* monoclinic ordered MgBr0.5I1.5 (#6), ε_[010] = +3%, uniaxial: r2SCAN+rVV10 computed electronic band gap 4.05 eV
* orthorhombic scandium monogermanide (ScGe) (#62): r2SCAN+SOC computed electronic band gap 0.00 eV
* orthorhombic SiGa (#38): HSE06 computed electronic band gap 0.00 eV
* rhombohedral ordered In0.25Ga0.75As0.25Sb0.75 (#160): HSE06 computed electronic band gap 0.00 eV
* rhombohedral ordered Mg0.5Zn0.5Sc2O4 (#160): r2SCAN computed electronic band gap 4.43 eV
* orthorhombic Cu2CdSnS2Te2 (#42): r2SCAN+SOC (remark: doubtful: the gap is so narrow that the bands may be crossed or inverted) computed electronic band gap 0.02 eV
* rhombohedral La6WO12 (#148): HSE06 computed electronic band gap 4.72 eV
* trigonal LaGaSi2 (#164): PBEsol computed electronic band gap 0.00 eV
* tetragonal AgPd (#129), superlattice with 4/4 periodicity: HSE12s computed electronic band gap 0.00 eV
* tetragonal La2AuO2 (#139): r2SCAN computed electronic band gap 0.00 eV
* tetragonal ordered PbS0.4Se0.6 (#139), +3% biaxial strain parallel to (001), zero out-of-plane strain: evGW0@r2SCAN computed electronic band gap 0.83 eV
* monoclinic ordered Cd0.25Hg0.75O (#6), -1% equibiaxial strain in (010): HSEsol+SOC computed electronic band gap 1.39 eV
* orthorhombic BaNi2Si (#59): r2SCAN computed electronic band gap 0.00 eV
* tetragonal Ag2CdSiSe4 (#121): B3LYP+SOC computed electronic band gap 1.44 eV
* rhombohedral GeSn2S3Se3 (#146): rVV10 computed electronic band gap 0.35 eV
* thortveitite-type cadmium pyrovanadate: HSE06 computed electronic band gap 3.93 eV
* Hf2ZrGeO8 (I-42m): HSE06 computed electronic band gap 6.04 eV
* orthorhombic bismuth tungstate (Bi2WO6) (#41), pressure: 8 GPa: PBEsol (remark: doubtful: two programs disagree under PBEsol) computed electronic band gap 1.49 eV
* monoclinic ordered Zn0.5Cd0.5Se0.25Te0.75 (#5), fixed Zn2Cd2STe3 cell: PBEsol computed electronic band gap 0.89 eV
* rutile germanium dioxide (#136), +2% equibiaxial strain in (110): PBE0 computed electronic band gap 3.86 eV; vs experiment: unstrained GeO2 (rutile, P42/mnm): band gap 4.68 eV
* rhombohedral GeSi6C7 (#160), fixed SnSi6C7 cell: HISS+SOC computed electronic band gap 3.05 eV
* cubic HfNH (#216): PBEsol computed electronic band gap 1.94 eV
* monoclinic YSc2In3Te6 (#12): r2SCAN+rVV10 computed electronic band gap 0.00 eV
* orthorhombic ordered Ga0.5Al0.5As0.5Sb0.5 (#25), -1.5% equibiaxial strain in (001): PBEsol (remark: doubtful: the gap is so narrow that the bands may be crossed or inverted) computed electronic band gap 0.08 eV